Calculations on tetragonal Nb3Au2 (I4/mmm) with r2SCAN meta-GGA yield a vibrational contribution to the free energy at 50 K of 26 meV atom⁻¹, a vibrational contribution to the free energy at 100 K of 21 meV atom⁻¹, a vibrational contribution to the free energy at 200 K of -1 meV atom⁻¹, a vibrational contribution to the free energy at 298 K of -34 meV atom⁻¹, a vibrational contribution to the free energy at 600 K of -179 meV atom⁻¹ and a vibrational contribution to the free energy at 1000 K of -431 meV atom⁻¹.

Calculations on orthorhombic SrSnOTe (Pnma) with r2SCAN+rVV10 yield a vibrational contribution to the free energy at 50 K of 31 meV atom⁻¹, a vibrational contribution to the free energy at 100 K of 25 meV atom⁻¹, a vibrational contribution to the free energy at 200 K of 1 meV atom⁻¹, a vibrational contribution to the free energy at 298 K of -33 meV atom⁻¹, a vibrational contribution to the free energy at 600 K of -181 meV atom⁻¹ and a vibrational contribution to the free energy at 1000 K of -436 meV atom⁻¹.

Calculations on hexagonal Be3Al2Si6O18 (P6/mcc) with r2SCAN meta-GGA yield a vibrational contribution to the free energy at 50 K of 104 meV atom⁻¹, a vibrational contribution to the free energy at 100 K of 104 meV atom⁻¹, a vibrational contribution to the free energy at 200 K of 99 meV atom⁻¹, a vibrational contribution to the free energy at 298 K of 90 meV atom⁻¹, a vibrational contribution to the free energy at 600 K of 32 meV atom⁻¹ and a vibrational contribution to the free energy at 1000 K of -94 meV atom⁻¹.

With r2SCAN meta-GGA, we obtain for orthorhombic ordered Mg0.5Cd0.5S (Pna2_1) a vibrational contribution to the free energy at 50 K of 38 meV atom⁻¹, a vibrational contribution to the free energy at 100 K of 35 meV atom⁻¹, a vibrational contribution to the free energy at 200 K of 17 meV atom⁻¹, a vibrational contribution to the free energy at 298 K of -10 meV atom⁻¹, a vibrational contribution to the free energy at 600 K of -134 meV atom⁻¹ and a vibrational contribution to the free energy at 1000 K of -358 meV atom⁻¹.

With r2SCAN+rVV10, we obtain for Fr2TcCl6 (Fm-3m) a vibrational contribution to the free energy at 50 K of 26 meV atom⁻¹, a vibrational contribution to the free energy at 100 K of 19 meV atom⁻¹, a vibrational contribution to the free energy at 200 K of -7 meV atom⁻¹, a vibrational contribution to the free energy at 298 K of -44 meV atom⁻¹, a vibrational contribution to the free energy at 600 K of -200 meV atom⁻¹ and a vibrational contribution to the free energy at 1000 K of -466 meV atom⁻¹.

With r2SCAN+rVV10, we obtain for tetragonal Ag2InGaTe4 (I-42m) a vibrational contribution to the free energy at 50 K of 18 meV atom⁻¹, a vibrational contribution to the free energy at 100 K of 10 meV atom⁻¹, a vibrational contribution to the free energy at 200 K of -21 meV atom⁻¹, a vibrational contribution to the free energy at 298 K of -63 meV atom⁻¹, a vibrational contribution to the free energy at 600 K of -238 meV atom⁻¹ and a vibrational contribution to the free energy at 1000 K of -529 meV atom⁻¹.

Calculations on MgCr2O4 (Fd-3m) with r2SCAN+U yield a vibrational contribution to the free energy at 50 K of 79 meV atom⁻¹, a vibrational contribution to the free energy at 100 K of 78 meV atom⁻¹, a vibrational contribution to the free energy at 200 K of 73 meV atom⁻¹, a vibrational contribution to the free energy at 298 K of 63 meV atom⁻¹, a vibrational contribution to the free energy at 600 K of -4 meV atom⁻¹ and a vibrational contribution to the free energy at 1000 K of -147 meV atom⁻¹.

Calculations on tetragonal Ba2Ag2TeSeF2 (P4mm) with r2SCAN meta-GGA yield a vibrational contribution to the free energy at 50 K of 21 meV atom⁻¹, a vibrational contribution to the free energy at 100 K of 14 meV atom⁻¹, a vibrational contribution to the free energy at 200 K of -14 meV atom⁻¹, a vibrational contribution to the free energy at 298 K of -54 meV atom⁻¹, a vibrational contribution to the free energy at 600 K of -219 meV atom⁻¹ and a vibrational contribution to the free energy at 1000 K of -498 meV atom⁻¹.

With r2SCAN meta-GGA, we obtain for cubic ordered Rb0.875Na0.125Si (Pa-3) a vibrational contribution to the free energy at 50 K of 27 meV atom⁻¹, a vibrational contribution to the free energy at 100 K of 20 meV atom⁻¹, a vibrational contribution to the free energy at 200 K of -7 meV atom⁻¹, a vibrational contribution to the free energy at 298 K of -45 meV atom⁻¹, a vibrational contribution to the free energy at 600 K of -203 meV atom⁻¹ and a vibrational contribution to the free energy at 1000 K of -473 meV atom⁻¹.

With r2SCAN+U, we obtain for Mg2TaVO6 (R3) a vibrational contribution to the free energy at 50 K of 70 meV atom⁻¹, a vibrational contribution to the free energy at 100 K of 69 meV atom⁻¹, a vibrational contribution to the free energy at 200 K of 63 meV atom⁻¹, a vibrational contribution to the free energy at 298 K of 49 meV atom⁻¹, a vibrational contribution to the free energy at 600 K of -28 meV atom⁻¹ and a vibrational contribution to the free energy at 1000 K of -186 meV atom⁻¹.

With r2SCAN meta-GGA, we obtain for HfVGe (I4/mmm) a vibrational contribution to the free energy at 50 K of 35 meV atom⁻¹, a vibrational contribution to the free energy at 100 K of 32 meV atom⁻¹, a vibrational contribution to the free energy at 200 K of 16 meV atom⁻¹, a vibrational contribution to the free energy at 298 K of -11 meV atom⁻¹, a vibrational contribution to the free energy at 600 K of -134 meV atom⁻¹ and a vibrational contribution to the free energy at 1000 K of -357 meV atom⁻¹.

Calculations on triclinic V2O2F3 (P-1) with r2SCAN+U yield a vibrational contribution to the free energy at 50 K of 65 meV atom⁻¹, a vibrational contribution to the free energy at 100 K of 64 meV atom⁻¹, a vibrational contribution to the free energy at 200 K of 56 meV atom⁻¹, a vibrational contribution to the free energy at 298 K of 42 meV atom⁻¹, a vibrational contribution to the free energy at 600 K of -41 meV atom⁻¹ and a vibrational contribution to the free energy at 1000 K of -206 meV atom⁻¹.